With r2SCAN ΔSCF, we obtain for an In atom (neighbours O at 2.00, 2.01, 2.03 and 2.09 Å; nearest metal Zn at 3.04 Å; 1.96 Å from the defect) at an O vacancy (charge +2; the missing O was bonded to 2 In and 1 Zn; nearest metals In at 2.0 Å, In at 2.1 Å, Zn at 2.8 Å, Zn at 3.5 Å and Ga at 3.6 Å) in non-crystalline InGaZnO4 (remark: not checked against measurements; a learned potential made the glass; includes a lasting rearrangement of the glass; without the cell's charged background, about 0.2 eV higher per unit of positive charge) a core-level In 3d binding-energy shift (relative to its element's mean in the defect-free film) of 0.45 eV.